DFT results

Ga2AlTe3 (space group C2/m) by r2SCAN and r2SCAN+rVV10 => high-frequency dielectric constant ε∞ 8.00, ionic contribution to the dielectric constant 1.99, refractive index (RI) 2.83, linear birefringence 0.395, sub-gap reflectivity R 0.228, electronic polarizability αe 30.9 Å³ per formula unit